First-principles data

* wurtzite aluminum nitride, Ge-Si pair (Ge(Al)–Si(Al)), charge +1, spin 1/2, about Cs symmetry, nucleus: Al with 4 N at 1.88 to 1.90 Å, 3.16 Å from the atom with the most spin, mean of 2 alike: PBEsol on HSE06 geometries (remark: this charge is never the stable one; the isotropic part lacks core polarization) a_iso(²⁷Al) 15.2 MHz, ²⁷Al anisotropic hyperfine constant b (A∥ = a + 2b) 0.73 MHz
* corundum (aluminum oxide), interstitial Ni atom (Ni(i)), charge -1, spin 1/2, about C1 symmetry, nucleus: Al with 6 O at 1.91 to 2.01 Å and 1 Ni at 2.22 Å, 2.22 Å from the atom with the most spin: r²SCAN on HSE06 geometries (remark: this charge is never the stable one; the isotropic part lacks core polarization) a_iso(²⁷Al) 174 MHz, ²⁷Al anisotropic hyperfine constant b (A∥ = a + 2b) 7.77 MHz